First-principles data

Compound  Symmetry  System  Theory  Remark  Result
orthorhombic NiKRbAs<sub>2</sub>  Cmcm, No. 63  -  DFT-PBE  -  formation energy -0.41 eV atom⁻¹
Zr2TiMoS8  P2/m  -  DFT (LDA)  -  average volume per atom 18.6 Å3/atom
rhombohedral Nb<sub>2</sub>LiRbO<sub>6</sub>  R3, No. 146  -  DFT (LDA)  doubtful: this method may have relaxed the cell to another structure than the given one  calculated smallest direct gap 3.924 eV
tetragonal WVO<sub>5</sub>  I4mm, No. 107  at p = 2.5 GPa  DFT-r2SCAN  -  calculated band gap 0.00 eV